Simulation summary

As2Se3 (space group No. 12), calcium at the arsenic position, on the 4i site with 6 Se neighbours at a mean 2.68 Å, in the growth that favours it most, with chemical potentials relative to the elements of -4.65 eV for Ca and -0.31 eV for As by r2SCAN+rVV10 with HSE06 band edges (remark: not checked against measurements) -> defect formation energy ΔHD,q (q = -1, EF = EV) 1.04 eV, defect formation energy E^f for a mid-gap Fermi level 0.51 eV
Zn3MgSe4 (space group No. 215), rhodium at the zinc position, an ordered alloy, in the growth that favours it most, with chemical potentials relative to the elements of -0.02 eV for Rh and -0.85 eV for Zn by r2SCAN with HSE06 band edges (remark: the defect may not keep this charge in a larger cell; an unsure finite-size correction; not checked against measurements) -> defect formation energy ΔHD,q (q = +3, EF = EV) 1.30 eV
AlGa7As8 (space group No. 216), iridium at the aluminum position, an ordered alloy, with the pure elements as reservoirs by HSE06 (remark: a hybrid suits this metal reservoir poorly; not checked against measurements) -> defect formation energy ΔHD,q (q = +2, EF = EV) 2.03 eV, defect formation energy ΔHD,q (q = -1, EF = EV) 3.71 eV
AlInP2 (space group No. 115), silicon interstitial, with the pure elements as reservoirs by HSE06 (remark: a lower state may be missing; not checked against measurements) -> defect formation energy ΔHD,q (q = -2, EF = EV) 8.04 eV
cubic Dy2O3, carbon at the dysprosium position, on the 24d site with 6 O neighbours at a mean 2.28 Å, in the growth that favours it most, with chemical potentials relative to the elements of 0 eV for C and -5.59 eV for Dy by r2SCAN with HSE06 band edges (remark: the guest's 4f shell is frozen; not checked against measurements) -> defect formation energy ΔHD,q (q = +1, EF = EV) 0.52 eV
hexagonal La2O3 (space group No. 164), barium at the lanthanum position, in the growth that favours it most, with chemical potentials relative to the elements of -4.49 eV for Ba and -7.53 eV for La by r2SCAN with HSE06 band edges (remark: the defect may not keep this charge in a larger cell; not checked against measurements) -> defect formation energy ΔHD,q (q = +3, EF = EV) 1.11 eV
HfZrO4 (space group Cmmm), As on O's site, on the 4g site with 1 Hf + 2 Zr neighbours at a mean 2.10 Å, with the pure elements as reservoirs by HSE06 (remark: an unsure finite-size correction; not checked against measurements) -> defect formation energy ΔHD,q (q = +7, EF = EV) -7.12 eV
hexagonal CdSe, gold at the cadmium position, in the growth that favours it most, with chemical potentials relative to the elements of 0 eV for Au and -1.27 eV for Cd by r2SCAN+rVV10 with HSE06 band edges (remark: an unsure finite-size correction; not checked against measurements) -> defect formation energy ΔHD,q (q = +3, EF = EV) 2.14 eV
MgZnSe2 (space group P-4m2), interstitial Mo, an ordered alloy, in the growth that favours it most, with chemical potentials relative to the elements of 0 eV for Mo by r2SCAN+rVV10 with HSE06 band edges (remark: a lower state may be missing; an unsure finite-size correction; not checked against measurements) -> defect formation energy ΔHD,q (q = +4, EF = EV) 0.62 eV, defect formation energy ΔHD,q (q = +3, EF = EV) 0.01 eV
rhombohedral LaAlO3 (space group R-3c), interstitial N, in the growth that favours it most, with chemical potentials relative to the elements of -1.03 eV for N by r2SCAN with HSE06 band edges (remark: a lower state may be missing; the guest may have taken a host atom's site; not checked against measurements) -> defect formation energy ΔHD,q (q = -3, EF = EV) 18.18 eV
orthorhombic Sb2S3, phosphorus interstitial, in the growth that favours it most, with chemical potentials relative to the elements of 0 eV for P by r2SCAN+rVV10 with HSE06 band edges (remark: a lower state may be missing; not checked against measurements) -> defect formation energy ΔHD,q (q = -3, EF = EV) 5.66 eV, defect formation energy E^f for a mid-gap Fermi level 1.07 eV
Si2CN4 (space group No. 41), potassium interstitial, with chemical potentials relative to the elements of -1.52 eV for K by r2SCAN with HSE06 band edges (remark: a lower state may be missing; the host itself is unstable; the chemical potentials are unsure; not checked against measurements) -> defect formation energy ΔHD,q (q = +1, EF = EV) -2.34 eV, defect formation energy E^f for a mid-gap Fermi level 0.54 eV
cristobalite-like GeSe2 (space group I-42d), Pd on Ge's site, in the growth that favours it most, with chemical potentials relative to the elements of -0.69 eV for Pd and -0.63 eV for Ge by r2SCAN+rVV10 with HSE06 band edges (remark: the defect may not keep this charge in a larger cell; not checked against measurements) -> defect formation energy ΔHD,q (q = +3, EF = EV) 1.98 eV, defect formation energy ΔHD,q (q = +2, EF = EV) 1.93 eV
cubic perovskite TiSrO3, rhenium at the strontium position, in the growth that favours it most, with chemical potentials relative to the elements of 0 eV for Re and -4.79 eV for Sr by r2SCAN with HSE06 band edges (remark: an unsure finite-size correction; not checked against measurements) -> defect formation energy ΔHD,q (q = +5, EF = EV) -8.69 eV
Al3InAs4 (space group No. 215), magnesium at the aluminum position, an ordered alloy, in the growth that favours it most, with chemical potentials relative to the elements of -1.28 eV for Mg and -1.19 eV for Al by r2SCAN with HSE06 band edges (remark: not checked against measurements) -> defect formation energy ΔHD,q (q = 0, EF = EV) 1.15 eV, defect formation energy ΔHD,q (q = -1, EF = EV) 1.27 eV, defect formation energy E^f for a mid-gap Fermi level 0.19 eV
alpha-TeO2 (space group P41212), Y on Te's site, with the pure elements as reservoirs by HSE06 (remark: a hybrid suits this metal reservoir poorly; not checked against measurements) -> defect formation energy ΔHD,q (q = +3, EF = EV) -8.10 eV, defect formation energy ΔHD,q (q = +2, EF = EV) -7.76 eV, defect formation energy ΔHD,q (q = +1, EF = EV) -6.84 eV
Al7GaN8 (space group No. 8), rhenium at the gallium position, an ordered alloy, in the growth that favours it most, with chemical potentials relative to the elements of 0 eV for Re and -0.27 eV for Ga by r2SCAN with HSE06 band edges (remark: not checked against measurements) -> defect formation energy ΔHD,q (q = +2, EF = EV) -0.64 eV, defect formation energy ΔHD,q (q = +1, EF = EV) 1.78 eV, defect formation energy ΔHD,q (q = 0, EF = EV) 5.02 eV, defect formation energy ΔHD,q (q = -1, EF = EV) 9.33 eV, defect formation energy ΔHD,q (q = -2, EF = EV) 14.25 eV, defect formation energy E^f for a mid-gap Fermi level 4.40 eV
anatase (TiO2), scandium at the titanium position, in the growth that favours it most, with chemical potentials relative to the elements of -8.03 eV for Sc and -7.8 eV for Ti by r2SCAN with HSE06 band edges (remark: not checked against measurements) -> defect formation energy ΔHD,q (q = +1, EF = EV) 1.23 eV
Al3GaP4 (space group No. 215), calcium at the aluminum position, an ordered alloy, with the pure elements as reservoirs by HSE06 (remark: not converged with the cell's size; not checked against measurements) -> defect formation energy ΔHD,q (q = 0, EF = EV) 2.02 eV
alpha-quartz GeO2 (space group No. 152), lithium at the germanium position, with the pure elements as reservoirs by HSE06 (remark: not converged with the cell's size; not checked against measurements) -> defect formation energy ΔHD,q (q = +3, EF = EV) 0.06 eV
bromellite (BeO), iridium at the beryllium position, with the pure elements as reservoirs by HSE06 (remark: a hybrid suits this metal reservoir poorly; not checked against measurements) -> defect formation energy ΔHD,q (q = -1, EF = EV) 16.42 eV, defect formation energy ΔHD,q (q = -2, EF = EV) 22.95 eV, defect formation energy ΔHD,q (q = -3, EF = EV) 30.34 eV
γ-InSe, chromium interstitial, in the growth that favours it most, with chemical potentials relative to the elements of -0.2 eV for Cr by r2SCAN+rVV10 with HSE06 band edges (remark: a lower state may be missing; not checked against measurements) -> defect formation energy ΔHD,q (q = +2, EF = EV) 0.28 eV, defect formation energy ΔHD,q (q = +1, EF = EV) 0.51 eV, defect formation energy E^f for a mid-gap Fermi level 1.09 eV
Ge4Se3S (space group P-1), interstitial Au, an ordered alloy, in the growth that favours it most, with chemical potentials relative to the elements of 0 eV for Au by r2SCAN+rVV10 with HSE06 band edges (remark: a lower state may be missing; the defect may not keep this charge in a larger cell; not checked against measurements) -> defect formation energy ΔHD,q (q = +2, EF = EV) 0.77 eV
rock-salt PbSe, molybdenum at the lead position, in the growth that favours it most, with chemical potentials relative to the elements of 0 eV for Mo and -0.2 eV for Pb by r2SCAN+rVV10 with HSE06 band edges (remark: not checked against measurements) -> defect formation energy ΔHD,q (q = +2, EF = EV) 0.88 eV, defect formation energy ΔHD,q (q = +1, EF = EV) 0.91 eV, defect formation energy E^f for a mid-gap Fermi level 1.27 eV